DFT results

## hydroxylated monoclinic HfO2(-111) slab with a terminal OH density of 2.3 nm⁻² and a bridging OH density of 2.3 nm⁻², reaction O-H* + MoCl5 → O-MoCl4* + HCl (with that O pulled off the surface), 1.31 nm² periodic slab, gas held at 10 Pa
transition-state theory on r2SCAN+rVV10 results
remark: this method missed its lab check on sticking probabilities; a lower path may exist; includes a rearrangement of the surface; other bonds change too; with estimated vibrations
log10 of the net rate per site in s⁻¹, ignoring competing reactions (150 °C): -0.9
log10 of the net rate per site in s⁻¹, ignoring competing reactions (250 °C): 1.8
log10 of the net rate per site in s⁻¹, ignoring competing reactions (350 °C): 3.5
log10 of the net rate per site in s⁻¹, ignoring competing reactions (450 °C): 4.0